optB88-vdW//rev-vdW-DF2 run on NO adsorbed on PF3-precovered Mo(110) with 3.6 PF3 per nm², A = 1.12 nm² (remark: the same calculation in rev-vdW-DF2 missed its lab check on clean surfaces) finished: energy of adsorption (negative = exothermic) = -3.79 eV, shift in adsorption energy vs. the clean surface (positive if weaker) = 0.01 eV
optB88-vdW//rev-vdW-DF2 run on NH3 adsorbed on Rh(211) precovered with 1.7 (EtCp) per nm², 1.78 nm² cell (remark: the same calculation in rev-vdW-DF2 missed its lab check on clean surfaces) finished: energy of adsorption (negative = exothermic) = -0.99 eV
optB88-vdW//rev-vdW-DF2 run on IrCp(CO)2 adsorbed on Ir(211) precovered with 7.7 O per nm², A = 1.82 nm² (remark: the same calculation in rev-vdW-DF2 missed its lab check on clean surfaces; an adsorbed state may be short-lived) finished: energy of adsorption (negative = exothermic) = -2.05 eV